compound & space group & case & method & remark & EA [eV] \\
\hline
AuGaTe$_{3}$ (010) & No. 2 & 6.4 Å film & HISS & - & 4.08 \\
InSbSe$_{3}$ & - & neutral antimony antisite on the indium site (Sb$_{\mathrm{In}}$) in a sheet, 35-atom cell & LDA & doubtful & 4.68 \\
KLi$_{2}$Sb (010) & No. 59 & 14.0 Å film & PBEsol & - & 2.01 \\
CaY$_{2}$Se$_{4}$ (110) & No. 74 & 5.8 Å film & r²SCAN & - & 3.09 \\
SrSnS2 & P21/m & (100) surface, 12.6 Å film & PBEsol & - & 3.45 \\
Sr$_{3}$IrN$_{3}$ (0001) & No. 176 & 13.1 Å film & LDA & - & 2.27 \\
BiSbSeTe2 & - & Ge substituting for Sb in a sheet, 1 in 7 & HSE12s & doubtful & 5.38 \\
Lu$_{2}$ZrO$_{5}$ (001) & No. 63 & 10.7 Å film & PBEsol & - & 1.39 \\
SnGe$_{3}$ (110) & No. 122 & 8.3 Å film, hydrogen-capped & PBEsol & - & 3.67 \\
NiGaO$_{3}$ & - & (001) slab, about 9 Å thick ({0001} on the underlying hexagonal axes), with In for the outermost Ga & r²SCAN & - & 3.97 \\
Zn$_{3}$Sb$_{2}$ (100) & No. 2 & 16.9 Å film & WC & - & 3.96 \\
HfZrTiS6 & Cm & sheet, 2 layers & HSE06+D3 & - & 5.33 \\